DFT results

Crystal  Symmetry  Theory  Result
FrRbK2OBr2  I4mm, no. 107  r2SCAN  min. optical phonon freq. at Γ (imag. as negative) 32.99 cm-1; ⟨ε_∞⟩ 2.719; orientationally averaged refractive index in the long-wavelength limit 1.649
Heusler YCu2In  Fm-3m, no. 225  HSE12s  min. optical phonon freq. at Γ (imag. as negative) 108.5 cm-1
PSeCl  R3m  rev-vdW-DF2  min. optical phonon freq. at Γ (imag. as negative) 113.6 cm-1
MgAgGaSe3  Cm, no. 8  PET-MAD-S 1.6 (machine-learned potential)  min. optical phonon freq. at Γ (imag. as negative) 39.60 cm-1